Calculated properties

With r2SCAN+rVV10, we obtain for Rh3Ga5 [P-1] a formation energy from the elements of -0.64 eV atom⁻¹.